loss of one H atom from adsorbed CH<sub>3</sub>OH to the Mo(110) surface, leaving CH<sub>2</sub>OH* and H*, at a CH<sub>2</sub>CHCH<sub>2</sub> precoverage of 2.7 per nm², lateral cell area: 1.12 nm²
functional: optB88-vdW//rev-vdW-DF2
remark: not checked against measurements
surface reaction energy ΔE, each adsorbate in its own cell: -0.30 eV

surface decomposition of SiH<sub>3</sub>F* to SiH<sub>3</sub>* + F* on the Si termination of TiSi<sub>2</sub>(111) in the C54 phase
functional: RPBE//rev-vdW-DF2
remark: not checked against measurements
surface reaction energy ΔE, each adsorbate in its own cell: -0.08 eV

unfunctionalized a-InGaZnO<sub>4</sub>, reaction SiH2Cl2 → SiH2Cl* + Cl* (dissociative adsorption), lateral cell size 1.16 nm²
functional: RPBE//r²SCAN+rVV10
remark: not checked against measurements; one patch of a glass that a learned potential made
E<sub>rxn</sub> of the product vs. separated reactants: -1.27 eV
reaction energy (from the separated reactants to the product, at the best site found): -1.74 eV

Ru(0001) with a terrace Cl density of 1.0 per nm², etch step *RuO3 + *Cl → RuO3Cl(g) (the Ru is an adatom, and takes Cl from the terrace), A = 1.01 nm² per surface cell
functional: r²SCAN+rVV10
remark: not checked against measurements; the open-shell product is less sure
ΔE to the separated products: 6.87 eV

bare W(110) slab, reaction Mo(cht)(CO)3 → Mo(cht)(CO)2* + CO* (Mo(cht)(CO)3 = tricarbonyl(cycloheptatriene)molybdenum) at a full inhibitor layer of trimethoxy(propyl)silane (bound by Si(nPr)(OMe)3 → SiC5H13O2* + CH2O* + ½ H2; 2.0 per nm²), slab cell with a surface area of 1.48 nm²
functional: rev-vdW-DF2//r²SCAN+rVV10
remark: not checked against measurements; the inhibitors move aside, over an unknown barrier
ΔE<sub>r</sub> for forming the adsorbed products from the non-interacting reactants: -0.61 eV

Mo(NH<sub>3</sub>)Cl<sub>4</sub>* dissociation to Mo(NH<sub>2</sub>)Cl<sub>4</sub>* and H* on the Mo/N termination of β-Mo<sub>2</sub>N(001)
functional: RPBE//rev-vdW-DF2
remark: this method puts whole depositions too far uphill
surface reaction energy ΔE, each adsorbate in its own cell: -0.08 eV

elementary step CH<sub>2</sub>CH* + O* → CH<sub>2</sub>C* + OH* on Ir(211)
functional: r²SCAN+rVV10//rev-vdW-DF2
remark: not checked against measurements
surface reaction energy ΔE, each adsorbate in its own cell: 0.06 eV

dissociation of adsorbed TiHNCl into adsorbed TiNCl and H on the N/Ti-terminated TiN(100) surface
functional: rev-vdW-DF2
remark: this method puts whole depositions too far uphill
surface reaction energy ΔE, each adsorbate in its own cell: 1.26 eV

amorphous SiO<sub>2</sub> film surface with an areal OH density of 4.1/nm², reaction O-H* + HfCp(NMe2)3 → O-Hf(C5H5)(NMe2)2* + HNMe2 (HfCp(NMe2)3 = (cyclopentadienyl)tris(dimethylamido)hafnium) at a full inhibitor layer of butylphosphonic acid (bound by BuPO3H2 + OH* → PC4H10O3* + H2O; 3.4 per nm²), slab cell with a surface area of 1.45 nm²
functional: rev-vdW-DF2//r²SCAN+rVV10
remark: not checked against measurements; one patch of a glass that a learned potential made; the separated products may be too high; the slab has a lower form
ΔE<sub>r</sub> for non-interacting reactants going to non-interacting products: 0.57 eV

decomposition of surface-bound Ta(CO)<sub>2</sub> to surface-bound Ta(CO) and CO on aluminum-terminated Al<sub>3</sub>Ta(110)
functional: RPBE//rev-vdW-DF2
remark: this method puts whole depositions too far uphill
surface reaction energy ΔE, each adsorbate in its own cell: 1.22 eV

elementary step NH<sub>3</sub>* + Cl* → NH<sub>2</sub>* + HCl* on Rh(111)
functional: optB88-vdW//rev-vdW-DF2
remark: not checked against measurements
surface reaction energy ΔE, each adsorbate in its own cell: 1.62 eV

Si(001)-(2×1):Cl with rebonded SB steps, reaction Si2H6(g) + Cl* → SiH3* + SiH3Cl(g) (exchange with a surface group; the two bonds swap partners) at a surface Si atom that is rebonded to a step, lateral cell area of 4.73 nm²
functional: r²SCAN+rVV10
remark: not checked against measurements; other bonds change too; the product isn't quite the equation's
energy change on going from the separated reactants to the separated products: -0.30 eV
reaction energy ΔE, separated reactants → adsorbed products (before desorption): 1.47 eV

CaMgSi<sub>2</sub>O<sub>6</sub> glass, reaction Mg-O + H2O → Mg-OH + H-O of one molecule with one Mg-O bond, averaged over 3 representative bonds
functional: r²SCAN+rVV10
remark: this method missed its lab check on reaction energies; a learned potential made the glass; the search is unsure in glasses with a metal; at some sites the attacked bond doesn't fully break
energy of reaction from the separated gas molecule and glass, negative when energetically favored: 0.49 eV

otherwise hydrogen-covered Si<sub>0.5</sub>Ge<sub>0.5</sub>(001)-(2×1) surface, epitaxially strained to the Si lattice parameter (−2.0%), reaction Cl* + H* → HCl(g) (recombinative desorption) at neighbouring atoms of two dimers in one row (Ge-Cl and Ge-H), lateral cell area of 2.36 nm²
functional: HSE06-D3(BJ)//r²SCAN+rVV10
remark: not checked against measurements; a state with two lone dangling bonds may have a lower, spin-polarized form; one random arrangement of the alloy
E<sub>rxn</sub> to fully separated products: 2.48 eV
ΔE<sub>r</sub> to the adsorbed product state, prior to desorption: 2.19 eV
ΔE<sub>des</sub> of the gaseous product: 0.29 eV

the reaction PH3* → PH2* + H* on Al/Ni-terminated NiAl(110)
functional: optB88-vdW//rev-vdW-DF2
remark: not checked against measurements
surface reaction energy ΔE, each adsorbate in its own cell: -0.21 eV

the reaction Ni(tmeda)Cl2* → Ni(CH3N(CH2)CH2CH2N(CH3)CH3)Cl2* + H* on Ni/Si-terminated NiSi(111), tmeda: tetramethylethylenediamine
functional: optB88-vdW//rev-vdW-DF2
remark: this method puts whole depositions too far uphill
surface reaction energy ΔE, each adsorbate in its own cell: -1.60 eV

CH<sub>3</sub>NH* → CH<sub>3</sub>* + NH* on the Sc/Si-terminated ScSi(010) surface (lattice parameters c < a < b)
functional: optB88-vdW//rev-vdW-DF2
remark: not checked against measurements; the program warned about an electronic state
surface reaction energy ΔE, each adsorbate in its own cell: -0.02 eV